| formula | symmetry | case | method | remark | result |
|---|---|---|---|---|---|
| a-SiO2 with a surface OH coverage of 4.1 per nm² | - | reaction O-H* + SiMe3Cl → O-SiMe3* + HCl (SiMe3Cl = chlorotrimethylsilane), slab cell with a surface area of 1.45 nm² | HSE06-D3(BJ)//r²SCAN+rVV10 | not checked against measurements; one patch of a glass that a learned potential made; the slab has a lower form | reaction energy from the separated reactants to the adsorbed products -0.66 eV; ΔE_rxn (separated reactants → separated products) -0.32 eV; E_des of the gaseous product 0.34 eV |
| InGaZnO4 | P2/m | Al on Ga's site next to F on O's site, Ga and Zn ordered in rows, charge +1, on the O site with 1 Ga at 1.94 Å and 3 In at 2.21 to 2.23 Å, atom: Al with 4 O at 1.77 to 1.91 Å and 1 F at 2.04 Å, part of the defect | r²SCAN ΔSCF | such values missed their lab check, which had only other elements | Al 2p binding energy minus that of aluminum substituting for gallium in charge state 0 0.53 eV; initial-state contribution to the Al 2p core-level shift relative to substitutional Al on the Ga site in charge state 0 0.45 eV; Al 2p XPS shift due to final-state effects (referenced to aluminum substituting for gallium in the 0 charge state) 0.08 eV |
| BN(C(CH3)(NCH3))(CH3) adsorbed on Ni(111) | - | - | optB88-vdW//rev-vdW-DF2 | the same calculation in rev-vdW-DF2 missed its lab check | formation energy relative to BH3(g), NH3(g), CH4(g) and H2(g) 1.26 eV |
| gaseous MoCp(CO)2(NO) | - | name: dicarbonyl(cyclopentadienyl)(nitrosyl)molybdenum | ωB97M-V//ωB97X-D3(BJ) | - | E(cation, optimized) − E(cation, neutral geometry) -0.33 eV; ΔE_relax (anion, neutral geometry → anion geometry) -0.60 eV |
| the aqueous cleavage of the Si-Si bond of Si(SiH3)(OH)2-SiH3 (a cluster model of silicon) by HF with acetic acid | - | 3 further explicit waters, etchant at 1 mol/L, its parts already together, associative path | PBE0-D3(BJ)/SMD//B3LYP-D4 | this method missed its lab check; the change with temperature is unreliable | base-10 logarithm of the per-bond Eyring rate in s⁻¹ at 80 °C and a pre-associated etchant concentration of 1 mol L⁻¹ 1.2 |
| isolated neutral Xe–Re diatomic system | - | pair energy minus the sum of the isolated-atom energies, lowest state found | scalar-relativistic CCSD(T) | not checked against measurements | interaction energy at a separation of 1.1 Å 217.6 eV |
| 4H-SiC | P63mc | Si on C's site next to a vacancy of C, 4H polytype, charge +1, spin 1/2, on the quasi-cubic site of C and the quasi-cubic site of C, about C1 symmetry, nucleus: Si with 3 C at 1.87 to 1.92 Å and 1 Si at 2.56 Å, 3.3 Å from the atom with the most spin | PBEsol on HSE06 geometries | the isotropic part lacks core polarization | ²⁹Si Fermi contact term -42.3 MHz; b(²⁹Si) (A∥ = a + 2b) -6.24 MHz |
| pristine (100) surface of TiN | - | reaction [CH3O]* + Ru(dmbd)(CO)3 → [CH3O]Ru(dmbd)(CO)2* + CO (Ru(dmbd)(CO)3 = tricarbonyl(2,3-dimethylbutadiene)ruthenium) at a full inhibitor layer of trimethoxy(propyl)silane (bound by Si(nPr)(OMe)3 → SiC5H13O2* + CH3O*; 1.7 per nm²), less one molecule per cell,, 10 Pa gas pressure, 1.78 nm² cell | transition-state theory on optB88-vdW//r²SCAN+rVV10 | not checked against measurements; a spectator ligand has slipped on or left its metal; from a constrained structure, not a true saddle; its electronic state is in doubt; the constraint may raise the top; with estimated vibrations | log10 of the site-normalized net reaction rate in s⁻¹ at 150 °C, with competing channels neglected -16.6; log10 of the site-normalized net reaction rate in s⁻¹ at 250 °C, with competing channels neglected -12.0; log10 of the site-normalized net reaction rate in s⁻¹ at 350 °C, with competing channels neglected -10.6 |
| Nb2O5 glass | - | one Ar atom, min.-energy site, 1 cell, d(center–nearest atom) = 2.73 Å in pristine glass, min. contact d(Ar···O) = 2.88 Å | PBE0-D3(BJ) on r²SCAN+rVV10 geometries | not checked against measurements; a learned potential made the glass | incorporation energy relative to the isolated gas species (negative if bound) 0.13 eV |
| the reaction Al(CH3CH(CH2)CH3)2* + Ti(CH3)Cl3* → Al(CH3CH(CH2)CH3)2Cl* + Ti(CH3)Cl2* on Al-terminated γ-TiAl(110) | - | - | harmonic transition-state theory on optB88-vdW//rev-vdW-DF2 | the same calculation in rev-vdW-DF2 missed its lab check on barriers; only an estimate, as no saddle converged | lg(kf/s⁻¹) at 200 °C, site-normalised, unit coverages 8.3; lg(kf/s⁻¹) at 300 °C, site-normalised, unit coverages 9.2; lg(kf/s⁻¹) at 400 °C, site-normalised, unit coverages 9.8; log₁₀(k_−1/s⁻¹), reverse step, per site with θ = 1 for each reacting adsorbate, T = 300 °C 11.6 |
| isolated neutral Mn–Nb diatomic system | - | lowest-energy spin-unrestricted solution found | scalar-relativistic r²SCAN | - | S² expectation value at an internuclear distance of 0.6 Å 2.01; S² expectation value at an internuclear distance of 0.7 Å 0.00; S² expectation value at an internuclear distance of 0.8 Å 0.00; S² expectation value at an internuclear distance of 0.9 Å 0.00; S² expectation value at an internuclear distance of 1 Å 0.00; S² expectation value at an internuclear distance of 1.1 Å 0.12 |
| CH2 surface species on a TaSi2(10-12) slab with silicon termination | - | - | rev-vdW-DF2 | this method missed its lab check; the surface itself rearranges | formation energy with CH4(g) and H2(g) as reference states 0.53 eV |
| bare Ru(0001) surface | - | C atom (in CO; bonded to O, and to 3 Ru of the surface) of the adsorbed product of the step Ru(dmbd)(CO)3 → Ru(dmbd)(CO)2* + CO* (dmbd = 2,3-dimethylbutadiene), coverage = 0.99/nm2 | r²SCAN+rVV10 | the product may have lower forms | interatomic distance between bonded C and O atoms 1.20 angstrom; length of the shortest bond from carbon to surface ruthenium 2.04 angstrom; longest C–Ru bond length to the surface 2.17 angstrom; vertical distance above the highest heavy atom of the adsorbate-free surface 1.5 angstrom |
| the reaction SiH2F* → SiH2* + F* on Si-terminated PtSi(011) (axes b < a < c) | - | - | RPBE//rev-vdW-DF2 | - | activation energy from the adsorbed reactant 0.85 eV |
| isolated neutral K–Hf diatomic system | - | CM-frame energies, classical scattering off the repulsive wall of the lowest electronic state found | scalar-relativistic ωB97M-V | not checked against measurements | transport cross section at 100 eV 4.37 Å²; transport cross section at 300 eV 2.63 Å²; transport cross section at 1000 eV 1.40 Å²; transport cross section at 3000 eV 0.730 Å² |
| CH3 adsorbed on the Mo(110) surface with 5.3 preadsorbed CH3 per nm² | - | lateral cell area: 1.12 nm² | r²SCAN+rVV10//rev-vdW-DF2 | the same calculation in rev-vdW-DF2 missed its lab check on clean surfaces | adsorption energy, with more negative values meaning stronger binding -1.81 eV; adsorption energy penalty vs. the clean surface (positive = weaker binding) 0.84 eV |
| Ta3Sb | Pm-3n | r2SCAN structure | PBEsol + Boltzmann transport with a constant mean free path | not checked against measurements | three-axis average of the transverse orbital MR at a field-mean free path product of 100 T nm 4.0 %; three-axis average of the transverse orbital MR at a field-mean free path product of 1000 T nm 92 %; longitudinal orbital MR (three-axis average, field × mean free path = 100 T nm) 1.0 %; longitudinal orbital MR (three-axis average, field × mean free path = 1000 T nm) 11 % |
| amorphous HfO2 with 6.7 OH per nm² | - | reaction C6H5S* + H2O → PhSH + OH* at a full inhibitor layer of benzenethiol (bound by PhSH + OH* → C6H5S* + H2O; 4.2 per nm²), 1.19 nm² cell | HSE06-D3(BJ)//r²SCAN+rVV10 | r2SCAN+rVV10 missed its lab check on layers' densities and losses; one patch of a glass that a learned potential made | reaction energy from the separated reactants to the adsorbed products -0.52 eV; ΔE_rxn (separated reactants → separated products) 0.42 eV; E_des of the gaseous product 0.94 eV |
| hexagonal zinc monoxide | P63mc, #186 | single O vacancy at the (10-10) polarity inversion boundary (IDB* structure), net charge 0 e | r²SCAN | - | relaxation volume Ω_rel in the bulk-like region distant from the fault -10.1 Å³ |
| the gas-phase ion-pair formation e⁻ + GeH3(NCO) → GeH2(NCO)⁺ + H⁻ + e⁻ | - | - | PBE0-D3(BJ)//ωB97X-D3(BJ) | not checked against measurements | thermodynamic threshold (T = 0 K) 10.62 eV |
| pseudomorphic In0.5Al0.5As on In0.5Ga0.5As(001) | - | mean line of the regular In atoms inside the In0.5Al0.5As in a stack | PBEsol ΔSCF on HSE06 geometries | one small model of the interface; the alloy is an ordered stand-in; includes this model's interface dipole | ΔBE(In 3d) vs. the In0.5Ga0.5As interior mean 0.08 eV |
| gas-phase dissociative ionization e⁻ + In(OMe)2 → In(OMe)⁺ + OCH3 + 2 e⁻ | - | - | r²SCAN-D4//ωB97X-D3(BJ) | not checked against measurements | thermodynamic threshold (T = 0 K) 9.43 eV |
| short-circuited TiN(111)/Al0.67Sc0.33N(0001)/TiN(111) capacitor with a wurtzite film and Ti-terminated electrodes | - | 8 cation planes thick, ordered alloy with zigzag chains of the rarer cation, rock-salt TiN strained to fit the film, abrupt single-domain model, with 1/3 N removed for each outermost cation at its top interface, polarized away from the top interface, at the interface that the polarization points away from | r²SCAN+rVV10 | not checked against measurements; the electrode is strained by up to 5.6% | interfacial Sc–Ti contact density (Sc in the film, Ti in the electrode) 14.5 per nm²; length of the shortest contact between scandium in the film and titanium in the electrode 2.64 angstrom; interatomic distance averaged over Sc(film)···Ti(electrode) contacts 3.11 angstrom |
| ionizing collision of an electron with a free SiH(OH)3 molecule producing Si(OH)3 + H⁺ + 2e | - | - | ωB97M-V//ωB97X-D3(BJ) | not checked against measurements | thermodynamic threshold (T = 0 K) 17.61 eV |
| cyclo[CCHCH2CHCHCHCH2CH](ads) + O(ads) → cyclo[CCCH2CHCHCHCH2CH](ads) + OH(ads) on Rh(111) | - | - | optB88-vdW//rev-vdW-DF2 | not checked against measurements | surface reaction energy ΔE, each adsorbate in its own cell 0.19 eV |
| T-phase (P42/nmc) Hf0.5Zr0.5O2 (101) film with 6 layers of metal ions and vacuum on both sides | - | indexed on a 3.6 × 3.6 × 5.2 Å cell, Hf and Zr in alternate planes, bare, doped with 1 La for Hf and 1 interstitial H per 45 Å² cell, dopants in the second cation layer | LDA on r²SCAN+rVV10 geometries | the same calculation in r2SCAN+rVV10 missed its lab check; the doped film is only metastable; the doped film is only metastable with the dopants in the middle | energy change on moving La from the middle of the film to the given site (negative if favorable) -0.555 eV per La |
| the reaction SiCl2F2* → SiCl2F* + F* on Si-terminated Mo3Si(110) | - | - | RPBE//rev-vdW-DF2 | not checked against measurements | surface reaction energy ΔE, each adsorbate in its own cell -0.54 eV |
| RuAl | Pm-3m | Si on Ru's site | optB86b-vdW on r²SCAN geometries | not checked against measurements | Si impurity formation energy, referenced to bulk Si and bulk Ru 0.71 eV |
| the aqueous cleavage of the Si-Si bond of Si(OSiH3)(SiH3)2-SiH3 (a cluster model of silicon under its native oxide) by water | - | 3 further explicit waters, in pure water, an alternative to the lowest path found, associative path | PBE0-D3(BJ)/SMD//B3LYP-D4 | this method missed its lab check | free energy of activation ΔG_act (25 °C, max. rise from reactants or any prior minimum) 117.7 kJ mol⁻¹ |
| diffusion of an interstitial Al atom along the Σ5[001](310) symmetric tilt GB in NiAl (CsCl structure) | - | - | r²SCAN | not checked against measurements; the defect's lowest form includes an antisite, and might come apart | E_seg relative to the same defect in bulk NiAl (negative = bound) -4.53 eV |
| ScAu2In | Fm-3m | r2SCAN structure | LAK | - | specific Sharvin conductance, (001) plane 0.643 ×10¹⁵ S/m²; specific Sharvin conductance, (110) plane 0.653 ×10¹⁵ S/m²; specific Sharvin conductance, (111) plane 0.697 ×10¹⁵ S/m² |
| W | Im-3m | randomly placed interstitial O atoms, 12.0 per 100 lattice sites, atoms at rest, averaged over directions | r²SCAN + Kubo-Greenwood on PBEsol geometries | not checked against measurements; spin-orbit coupling, which is left out, would probably raise it; not fully relaxed | residual (zero-temperature) resistivity 96.5 μΩ·cm; ratio of residual resistivity ρ0 to defect content 8.0 μΩ cm per % of sites |